Computed values

Y segregant at the Σ11 (113)[1-10] STGB in fcc Cu, one impurity atom per 0.85 nm²
functional: RPBE
remark: the same calculation in r2SCAN missed its lab check
solute segregation energy to the lowest-energy site from a substitutional site in bulk Cu (negative if bound): -0.54 eV